First-principles data

formula & space group & system & theory & volume per atom [Å3/atom] \\
\hline
RbNCO & No. 160 & - & PBEsol & 23 \\
AgZn$_{2}$GaSe$_{4}$ & No. 6 & - & PBEsol & 24 \\
ZrMo$_{3}$V$_{2}$N$_{6}$ & No. 156 & - & PBEsol & 10 \\
Ba$_{5}$Mg & No. 123 & - & PET-OMat-S (machine-learned potential) & 57 \\
NbAl3 & Pmm2 & - & PBEsol & 16 \\
C5H7I2N5 & Pnma & - & rVV10 & 13 \\
Ga$_{7}$NP$_{6}$ & No. 160 & - & PBEsol & 19 \\
TiAu$_{4}$ & No. 87 & - & EAM (force field) & 17 \\
Ti$_{3}$Te$_{4}$ & No. 148 & +1% biaxial strain in the (0001) plane & HISS+SOC & 28 \\
V$_{2}$Ni$_{3}$Zn & No. 123 & - & PET-OMat-S (machine-learned potential) & 12 \\
Na$_{4}$Al$_{4}$As$_{3}$P & No. 1 & - & PET-OMAD-S (machine-learned potential) & 23 \\
Hf2VSe4Te2 & C2/m & at 3 GPa & rev-vdW-DF2 & 23 \\
Cd₅SSeTe₃ & R3m & R3m ordered phase, 29% dissimilar pairs & r2SCAN & 32 \\
Hf$_{2}$GaC & No. 160 & at 2 GPa & SCAN+rVV10 & 16 \\
CaHfPb2O6 & F-43m & - & r2SCAN & 14 \\
Mg3Hg4Se2Te5 & R3m & +0.8% uniaxial strain along [0001] & r2SCAN & 33 \\